Task: estimate the r²SCAN ΔSCF on r²SCAN+rVV10 geometries result for an O atom (bonded to H and C, and to Al of the surface) of intact adsorbed MeOH on pristine surface of amorphous Al₂O₃ (surface coverage 0.90 nm⁻²) (remark: one small patch, and a learned potential made the glass; at best metastable, as a reacted form is lower).
Answer: O 1s binding energy (referenced to the vacuum level of the adsorbate-free surface, calibrated to one measured line) 541.04 eV, binding energy offset of the oxygen 1s photoemission peak from the substrate's own peak 4.17 eV, O 1s BE shift from the substrate line (initial-state part only) 3.28 eV and final-state contribution to the O 1s core-level shift relative to the substrate peak 0.89 eV

Task: estimate the LAK on r²SCAN geometries result for MgZnO₂ (Pmc21) with 12.5% of the Zn sites occupied by Al (2.6×10²¹ cm⁻³) (ordered alloy supercell, periodic charge-neutral doping, pristine r2SCAN lattice constants, SOC not included) (remark: not checked against measurements).
Answer: free-electron count per dopant 1

Task: estimate the r²SCAN+rVV10 result for a 5-atom Mn cluster on bare C54-TiSi2(001) (unreacted with the surface) (remark: this method missed its lab check; rests on an intact structure that is metastable against reacting with the surface; the thin slab distorts; the surface is metastable, as it has a lower form).
Answer: ΔE(upright or heaped − flat-lying) 0.39 eV

Task: estimate the PBEsol on rescaled r²SCAN geometries result for an added oxygen atom in amorphous W₃₆Si₁₄N₅₀ (single-cell result, rate-determining transition state of the easiest path percolating through the periodic cell, local environment Si 1.64, Si 1.66, N 2.16 Å, without zero-point energy) (remark: not checked against measurements; for H in metallic glasses such barriers are mostly above the measured ones; a learned potential made the glass).
Answer: activation energy of the diffusion coefficient 3.68 eV

Q: What does PBEsol ΔSCF on r²SCAN+rVV10 geometries give for a surface Ti atom (bonded to 5 O, and to Cl of the adsorbate; 0.9 Å below the adsorbate-free surface's top heavy atom) beside reacted MoO2Cl2 (split into ClMoO2 (on O and Ti) and Cl (on Ti)) on bare rutile TiO2(110) (coverage 0.87 per nm²) (remark: its lab check passed, but had no case like this; its calibration, in a metal, may not carry over; other products may be lower; less sure, as electrons probably drifted into a level that the hole pulls down; less sure for a transition metal in a compound)?
A: The Ti 2p3/2 binding energy (referenced to the vacuum level of the adsorbate-free surface, calibrated to one measured line) is 463.46 eV.

Q: What does r2SCAN give for an In atom (with a share of the trapped electrons; neighbours O at 2.14, 2.22, 2.27 and 2.36 Å; nearest metal In at 2.84 Å; 1.84 Å from the defect) at an O vacancy holding one H (charge -1; as H on metal; the missing O was bonded to 2 In and 1 Ga; nearest metals In at 1.8 Å, In at 1.8 Å, Ga at 2.1 Å, In at 3.1 Å and Ga at 3.2 Å) in a-In–Ga–Zn–O with cation ratio In:Ga:Zn = 4:2:3 (remark: not checked against measurements; a learned potential made the glass; it may ionize in a larger cell; metals trap two of the electrons, and in HSE06 such forms are almost never as stable as charge +1; without the cell's charged background, about 0.2 eV higher per unit of positive charge; with the core hole its sign may differ)?
A: The In 1s binding energy shift in the initial-state approximation, relative to the In mean in the pristine film is 0.44 eV and the In 1s binding energy shift without final-state effects, relative to the same atom in the absence of the defect is 0.22 eV.

Q: What does rev-vdW-DF2 with HSE06 band edges give for the Ptᵢ defect in γ-InSe (Δμ_i = 0 for all elements, relative to the elemental phases) (remark: a lower state may be missing; not checked against measurements)?
A: The defect formation energy with E_F halfway between the VBM and CBM is 0.54 eV and the preferred defect charge q with the electron chemical potential at mid-gap is 0.00 e.

Q: What does rev-vdW-DF2 give for SiH₂Cl₂* dissociation into SiHCl₂* and H* on Si-terminated NbSi₂(101̄2) with 5.2 preadsorbed I atoms per nm² (1.53 nm² surface supercell) (remark: this method missed its lab check on clean surfaces' barriers; the surface itself rearranges; the layer rearranges into a higher form than its reference, and a lower one may exist; the barrier may be far too high, as the top wasn't joined to the reactant; no saddle, as the path falls straight to the products)?
A: The forward barrier on the proposed reaction coordinate, measured from the adsorbed reactant is 0.39 eV.

Task: estimate the RPBE//r²SCAN+rVV10 result for the reaction N-H* + N-Si(NH2)3* → (N)2Si(NH2)2* + NH3 (condensation; following N-H* + SiCl4 → N-SiCl3* + HCl and then N-SiCl3* + NH3 → N-SiCl2(NH2)* + HCl and then N-SiCl2(NH2)* + NH3 → N-SiCl(NH2)2* + HCl and then N-SiCl(NH2)2* + NH3 → N-Si(NH2)3* + HCl; the grafted Si is bonded to one NH of the surface) on NH₂/NH-terminated β-Si₃N₄(0001) (6.0 and 6.0 nm⁻², respectively) (1.50 nm² surface cell) (remark: not checked against measurements).
Answer: ΔE_rxn (to separated products) 0.55 eV

Task: estimate the PBEsol ΔSCF on r²SCAN+rVV10 geometries result for a C atom (bonded to 3 H and Al) of intact adsorbed AlHMe2 on bare Mo(110) surface (surface coverage 0.89 nm⁻²) (remark: not checked against measurements; partly dissociated, with a bond stretched by over 18%; at best metastable, as a reacted form is lower).
Answer: core-level C 1s binding-energy shift (relative to C bonded to 3 H and Al in gaseous AlHMe2, after adding the adsorbate-free surface's work function) -1.44 eV

Q: What does B2GP-PLYP-D3(BJ)//ωB97X-D3(BJ) give for gaseous Al(OH)(Me-amd)2 (name: bis(N,N'-dimethylacetamidinato)(hydroxo)aluminium) (remark: not checked against measurements)?
A: The vertical ionization potential is 7.54 eV and the adiabatic ionization energy (AIE) is 7.10 eV.

Q: What does ωB97M-V/SMD//B3LYP-D4 give for the Sn–O scission reaction between HCl and a water-solvated tin silicate cluster (SnF₃-OSi(OH)₃) (via initial addition of the incoming ligand to the metal, 1 M etchant as a preformed complex, 3 added explicit waters) (remark: this method missed its lab check; the metal has fewer neighbors than in many solids, so may react far more easily than its film; the metal may hold too few waters; ωB97M-V's barriers on metals are below measured ones; forms with a further bridge, which can be much lower, were left out)?
A: The in vacuo electronic energy contribution to the free energy of activation at 25 °C is 62.8 kJ mol⁻¹, the continuum solvation term of the activation Gibbs energy ΔG‡ at 25 °C is -17.9 kJ mol⁻¹, the contribution of the zero-point energy change to the free energy of activation at 25 °C is -2.2 kJ mol⁻¹, the ΔH‡_thermal (25 °C, excl. ZPE) is 0.9 kJ mol⁻¹ and the entropy correction (-TΔS) to the Gibbs activation energy at 25 °C is -1.7 kJ mol⁻¹.

Task: estimate the r²SCAN+rVV10 result for a single Zn adatom on Rh(110) (remark: this method missed its lab check on metal adatoms; the slab's magnetism may be an artefact).
Answer: ΔE_ads from the free atom (negative = exothermic) -2.669 eV

Task: estimate the optB88-vdW//rev-vdW-DF2 result for the reaction Ir(cod)(Cp)* → Ir(cyclo[CCHCHCHCH])(cod)* + H* on Ir(211) precovered with 5.5 H per nm² (1.82 nm² cell, cod: 1,5-cyclooctadiene) (remark: the same calculation in rev-vdW-DF2 missed its lab check on clean surfaces' barriers; the barrier may be far too high, as the path may not begin at the reactant's lowest pose).
Answer: transition-state energy relative to the gas-phase reactant -1.65 eV

Q: What does ωB97M-V/SMD//B3LYP-D4 with no outer waters give for [Co(HSO₄)(H₂O)₅]2+ (solvent: water) (octahedral, singlet, ligand bound by 1 sulfuryl O, protonated at sulfuryl O; ligand, in any protonation state: sulfate)?
A: The Co partial atomic charge (IAO) is 1.52 e, the intrinsic atomic orbital charge on the hydrogen sulfate ligand is -0.67 e, the average H2O ligand charge (IAO) is 0.23 e and the partial charge on the most positive H atom from intrinsic atomic orbital analysis is 0.464 e.

Q: What does harmonic transition-state theory on RPBE//rev-vdW-DF2 give for SiHCl₃* → SiHCl₂* + Cl* on Ni/Si-terminated NiSi(111) with 1.9 acac per nm² (1.54 nm² cell, acac: acetylacetonate) (remark: the path may rise further; only an estimate, as no saddle converged; the reactant is unbound in this method, so this means little)?
A: The base-10 logarithm of the forward reaction rate constant in s⁻¹ at 200 °C is 2.2, the base-10 logarithm of the forward reaction rate constant in s⁻¹ at 300 °C is 3.8 and the base-10 logarithm of the forward reaction rate constant in s⁻¹ at 400 °C is 5.0.

Q: What does r²SCAN molecular dynamics give for the recoil ejection of AlBr from the surface of initially clean Al(111) surface with Br at a coverage of 4.8 × 10¹⁴ cm⁻² (3.276 eV outward recoil normal to the surface applied to all of AlBr including shared ligands, one trajectory, 7 Al-Al and 1 Br-Al bonds to the surface, Al 3.38 Å below the highest atom, A = 0.83 nm², T = 0 K)?
A: The restoring force on the AlBr group at t = 249.22 fs is 0.21 eV/Å, the restoring force on the AlBr group at t = 331.03 fs is 0.10 eV/Å and the restoring force on the AlBr group at t = 416.74 fs is 0.06 eV/Å.

Task: estimate the HSE06 result for Sn on As's site in zinc-blende GaAs in F-43m (charge +1, 2 unpaired electrons) (remark: rough, as its electronic state depends on the k-points).
Answer: Sn self-force constant along the softest principal axis 6.9 eV/Å², on-site force constant of Sn along the intermediate principal axis 6.9 eV/Å² and on-site spring constant k_max of tin in the direction of greatest stiffness 11.5 eV/Å²

Task: estimate the r²SCAN+rVV10 result for the reaction Si-N + HCl → Si-Cl + H-N of one molecule with one Si-N bond in Si₄O₅N₂ with an amorphous structure (single representative site, d(Si–N) = 1.73 Å, attacked Si coordination: 2 O + 2 N, leaving N coordination: 3 Si, ∠Si–N–Si = 123° and 125° to the breaking bond) (remark: barely checked against measurements; a learned potential made the glass; probably about 0.2 eV too low, to judge by coupled cluster on molecules; the attacked bond doesn't fully break; a higher saddle may lie on the way).
Answer: saddle-point energy (isolated molecule + pristine glass taken as zero) 1.10 eV and E_act with respect to the molecule's most favorable state next to the bond 0.71 eV

Q: What does rev-vdW-DF2 give for cyclo-CCCCHCH/Ti₅Si₃(0001) (Si/Ti termination) (remark: the program warned about an electronic state)?
A: The total net Bader charge summed over the adsorbate atoms is -2.38 e, the change in work function due to adsorption of one adsorbate per 1.44 nm² is -0.15 eV and the maximum harmonic vibrational wavenumber of the adsorbate is 3121 cm-1.

Q: What does r²SCAN + T-matrix and Boltzmann transport give for the Asᵢ defect in monoclinic Ga₂O₃ (charge state +5, free-carrier scattering neglected, defect concentration 1 × 10²⁰ cm⁻³, T = 300 K, RTA) (remark: this method missed its lab check on dopants that give free carriers; the defect's scattering is probably a little low)?
A: The phonon frequency at 50% cumulative lattice thermal conductivity is 1.6 THz and the Λ_ph at 50% cumulative κ_ph is 130 nm.

Task: estimate the r²SCAN-D4//ωB97X-D3(BJ) result for the product complex of the gas-phase ligand exchange TiHCl3 + SiH4 → TiH2Cl2 + SiH3Cl (singlet) (remark: not checked against measurements).
Answer: H(298 K) − ΣH(free reactants, 298 K) 88.6 kJ mol⁻¹

Q: What does r²SCAN+rVV10 on rescaled rev-vdW-DF2 geometries give for Si-terminated TaSi₂(101̄2) with one Si atom in the surface plane replaced by Pd (remark: the same calculation in rev-vdW-DF2 missed its lab check on pure metals)?
A: The ΔE_sub (Pd from Pd(s), Si to Si(s)) is 1.18 eV and the energy of the impurity at this site relative to the same kind of site 4.2 Å deep (negative means more stable here) is -0.18 eV.

Q: What does RPBE//rev-vdW-DF2 give for atomic H adsorbed on Al-terminated Al₃Ta(110) precovered with 17.2 H per nm² (1.4 nm² surface supercell) (remark: the same calculation in rev-vdW-DF2 missed its lab check on clean surfaces; the surface itself rearranges; the search may have missed a lower arrangement of the layer; may include a further rebuilding of the surface)?
A: The ΔE_f (vs. H₂(g)) is -0.01 eV and the change in E_ads with respect to the pristine surface (positive = less strongly bound) is -0.15 eV.